formula, symmetry, system, functional, E_vac − E_F [eV]
WSiC2, P63mc, "(11-20) surface, 7.8 Å film", PBE, 4.64